{"formula": "vanadium tin platinum selenide (VSnPt2Se8)", "sg": "C2/m, #12", "case": "2D sheet, 1 layer", "xc": "HSE06 hybrid DFT", "net magnetic moment [μB per atom]": 0.1}
{"formula": "FeNiCu2 intermetallic", "sg": "P4mm, #99", "case": "(110) facet, 3.5 Å film", "xc": "DFT-LDA", "net magnetic moment [μB per atom]": 0.9}
{"formula": "BaMnPF", "sg": "P4/nmm, #129", "case": "(100) facet, 7.9 Å film", "xc": "DFT-LDA", "net magnetic moment [μB per atom]": 0.6}
{"formula": "IrCo intermetallic", "sg": "P-6m2, #187", "case": "(11-20) facet, 6.6 Å film", "xc": "r²SCAN+rVV10", "net magnetic moment [μB per atom]": 1.4}
{"formula": "MnIr2Al4 intermetallic", "case": "(0001)-cut slab, about 13 Å thick (on the ordered crystal's own axes), with Ga for the outermost Al", "xc": "GGA-PBEsol", "net magnetic moment [μB per atom]": 0.4}
{"formula": "calcium manganese antimonide (CaMnSb2)", "sg": "P4/nmm, #129", "case": "(101) facet, 7.9 Å film", "xc": "HSE06 hybrid DFT", "remark": "not the ground state", "net magnetic moment [μB per atom]": 0.8}
{"formula": "WNi2", "case": "(110) film, about 11 Å thick ({111} on the underlying cubic axes), with Co for the outermost Ni", "xc": "r2SCAN meta-GGA", "net magnetic moment [μB per atom]": 0.3}
{"formula": "Zr3RuFe2 intermetallic", "sg": "P4/mmm, #123", "case": "(101) facet, 12.0 Å film", "xc": "r2SCAN meta-GGA", "net magnetic moment [μB per atom]": 0.4}
{"formula": "strontium manganese antimonide (SrMnSb2)", "sg": "P4/nmm, #129", "case": "(100) facet, 8.7 Å film", "xc": "BLYP", "remark": "not the ground state", "net magnetic moment [μB per atom]": 0.6}
{"formula": "Ir2CoAl intermetallic", "sg": "P3m1, #156", "xc": "GGA-PBEsol", "net magnetic moment [μB per atom]": 0.3}
{"formula": "RhCoZnSn", "sg": "F-43m", "case": "(110) surface, 8.6 Å film", "xc": "GGA-PBEsol", "net magnetic moment [μB per atom]": 0.1}
{"formula": "MnFe3Ni2", "sg": "C2/m", "xc": "GGA-PBEsol", "remark": "doubtful", "net magnetic moment [μB per atom]": 0.9}
{"formula": "HfCo2Ga5 intermetallic", "sg": "I4/mmm, #139", "case": "(100) facet, 7.8 Å film", "xc": "GGA-PBEsol", "net magnetic moment [μB per atom]": 0.0}
{"formula": "CoPt2Cu4 intermetallic", "sg": "Immm, #71", "xc": "GGA-PBEsol", "net magnetic moment [μB per atom]": 0.3}
{"formula": "FePt2Ga intermetallic", "sg": "I4/mmm, #139", "case": "(100) facet, 3.9 Å film", "xc": "PBEsol+SOC", "net magnetic moment [μB per atom]": 0.9}
{"formula": "vanadium oxide (VO2)", "sg": "I4/m, #87", "case": "(100) facet, 15.0 Å film", "xc": "DFT-LDA", "net magnetic moment [μB per atom]": 0.3}
{"formula": "manganese germanide (Mn2Ge)", "sg": "P63/mmc, #194", "case": "(10-10) facet, 7.1 Å film", "xc": "r2SCAN meta-GGA", "net magnetic moment [μB per atom]": 2.2}
{"formula": "TiVAl2 intermetallic", "sg": "P4/mmm, #123", "case": "(110) facet, 3.8 Å film", "xc": "r2SCAN meta-GGA", "net magnetic moment [μB per atom]": 0.2}
{"formula": "TbRh2Ge2", "sg": "I4/mmm", "case": "(100) surface, 6.1 Å film", "xc": "HSE06 hybrid DFT", "net magnetic moment [μB per atom]": 1.3}
{"formula": "CaCrO3", "sg": "Pnma", "xc": "HSE06 hybrid DFT", "remark": "not the ground state", "net magnetic moment [μB per atom]": 0.4}
{"formula": "Mn2B", "sg": "Fddd", "case": "(010) surface, 5.3 Å film", "xc": "r2SCAN meta-GGA", "remark": "doubtful", "net magnetic moment [μB per atom]": 1.0}
{"formula": "Pt6Ni5Zn", "sg": "Immm", "case": "(001) surface, 11.4 Å film", "xc": "r2SCAN meta-GGA", "net magnetic moment [μB per atom]": 0.5}
{"formula": "CrBr2", "sg": "P42/mnm", "case": "(001) surface, 5.6 Å film", "xc": "vdW-DF-cx", "net magnetic moment [μB per atom]": 1.3}
{"formula": "CoAg2Cu3 intermetallic", "sg": "P-3m1, #164", "xc": "r2SCAN meta-GGA", "net magnetic moment [μB per atom]": 0.3}
{"formula": "Na2ZnFeF6", "sg": "Amm2", "xc": "GGA-PBEsol", "net magnetic moment [μB per atom]": 0.4}
{"formula": "rubidium molybdenum selenide (Rb3MoSe4)", "sg": "I-43m, #217", "xc": "GGA-PBEsol", "net magnetic moment [μB per atom]": 0.1}
{"formula": "chromium cobalt germanide (CrCo2Ge)", "sg": "Fm-3m, #225", "case": "(110) facet, 8.0 Å film", "xc": "HSE06 hybrid DFT", "net magnetic moment [μB per atom]": 1.3}
{"formula": "iron cobalt silicide (Fe2Co5Si)", "sg": "Pbam, #55", "case": "(100) facet, 12.0 Å film", "xc": "r²SCAN+rVV10", "net magnetic moment [μB per atom]": 1.7}
{"formula": "PdNi2 intermetallic", "sg": "P-3m1, #164", "case": "(10-10) facet, 4.5 Å film", "xc": "r2SCAN meta-GGA", "net magnetic moment [μB per atom]": 0.7}
{"formula": "MnFe7 intermetallic", "sg": "I4/mmm, #139", "xc": "BEEF-vdW", "net magnetic moment [μB per atom]": 2.0}
{"formula": "UCuBi2", "sg": "P4/nmm", "case": "(100) surface, 9.0 Å film", "xc": "DFT-LDA", "remark": "not the ground state", "net magnetic moment [μB per atom]": 0.6}
{"formula": "Sc2FeCo3 intermetallic", "case": "(10-10)-cut slab, about 8 Å thick (on the ordered crystal's own axes)", "xc": "GGA-PBEsol", "net magnetic moment [μB per atom]": 0.8}